Crystal & Symmetry & System & Method & Remark & Ionization energy [eV] \\
\hline
(10$\bar{1}$4)-oriented calcite-type MgCO$_{3}$ surface & - & - & r2SCAN+rVV10 & - & 7.11 \\
(310)-oriented spinel ZnFe$_{2}$O$_{4}$ surface & - & - & r2SCAN & - & 5.60 \\
(100)-oriented Ag$_{7}$Te$_{2}$Br$_{3}$ surface & Cmc2$_{1}$ & - & r2SCAN & - & 6.11 \\
Sr2PrSbO6 & Fm-3m & (210) surface & r2SCAN & 4f levels left out & 4.14 \\
(001)-oriented CuTaS$_{3}$ surface & Pnma & - & r2SCAN & - & 5.74 \\
CrTaO4 & I41md & (100) surface & r2SCAN & - & 6.32 \\
(100)-oriented Cu$_{2}$SiTe$_{2}$Se surface & Cmc2$_{1}$ & - & r2SCAN & - & 4.68 \\
(20$\bar{1}$)-oriented Sb$_{2}$AsS$_{2}$ surface & C2/m & - & r2SCAN+rVV10 & - & 4.51 \\
(001)-oriented Y$_{2}$Ge$_{2}$O$_{7}$ surface & P4$_{3}$2$_{1}$2 & - & r2SCAN & - & 5.96 \\
(111)-oriented cubic BaF$_{2}$ surface & Fm$\bar{3}$m & - & r2SCAN & - & 7.64 \\
(20$\bar{1}$)-oriented Sc$_{2}$InS$_{4}$ surface & C2/m & - & r2SCAN & - & 5.46 \\
(100)-oriented GdVO$_{4}$ surface & I4$_{1}$/amd & - & r2SCAN & - & 7.52 \\
Ba3ThTe7 & Imm2 & (100) surface & r2SCAN+rVV10 & - & 4.52 \\
(110)-oriented MgGa$_{2}$SnN$_{4}$ surface & Pmn2$_{1}$ & - & r2SCAN & - & 5.42 \\
Zn2SiSe4 & I-4 & (100) surface & r2SCAN+rVV10 & - & 5.58 \\
BaV2O6 & C222 & (001) surface & r2SCAN & - & 5.56 \\
(011)-oriented TaI$_{2}$Cl$_{2}$ surface & Immm & - & r2SCAN+rVV10 & - & 6.11 \\
(11$\bar{2}$)-oriented Y$_{2}$ZrO$_{5}$ surface & C2/c & - & r2SCAN & - & 5.99 \\
Nd$_{2}$O$_{2}$(CO$_{3}$) & Cmcm & (110) surface plane & r2SCAN & 4f levels left out & 6.35 \\
Zn3Zr2O7 & Cmc21 & (100) surface & r2SCAN & - & 6.46 \\
(001)-oriented Ba$_{2}$FeO$_{4}$ surface & P2$_{1}$/c & - & r2SCAN & - & 3.13 \\
(010)-oriented mullite-type Bi$_{2}$Al$_{4}$O$_{9}$ surface & - & - & r2SCAN+rVV10 & - & 5.82 \\
CaFeOSe & Pnma & (013) surface & r2SCAN & - & 3.75 \\
(100)-oriented LaSe$_{2}$ surface & P2$_{1}$/c & - & r2SCAN & - & 5.33 \\